Simulation summary

When HfSeTe (P3m1) is calculated with optB86b-vdW, the theoretical band gap is 0.00 eV.

We ran DFT-PBEsol on MgCdW2O6 (Pmn2_1) and found that its density of states within about 0.4 eV of the Fermi level is 0.363 states/eV per atom.

We ran PET-MAD-S 1.6 (machine-learned potential) on OsRuAl4 (C2/m) and found that its volume is 13.8 Å³ per atom.

When Cd5SeTe4 (I4/mmm) is calculated with DFT (r2SCAN), the density is 7.004 g/cm³, the mean distance to the nearest neighbour is 2.932 Å, the lattice constant a is 4.247 Å, the lattice constant c is 30.27 Å and the mean distance from the Cd site to its 6 nearest neighbours is 3.012 Å.

We ran PET-OMAD-S (machine-learned potential) on Rb2TaNbO6 (Fm-3m) and found that its longitudinal speed of sound in a polycrystal is 7.081 km/s, its transverse speed of sound in a polycrystal is 4.124 km/s and its elastic Debye temperature is 578.6 K.

We ran optB88-vdW on B6P5As (Cm) and found that its formation energy is -0.39 eV per atom.

When GaAl4As5 (Imm2) (-0.5% [001] uniaxial strain) is calculated with DFT-PBE, the volume is 23.7 Å³ per atom.

When WMoSe3Te (P3m1) (at 4.5 GPa) is calculated with HSE06@PBE, the theoretical smallest direct gap is 1.778 eV.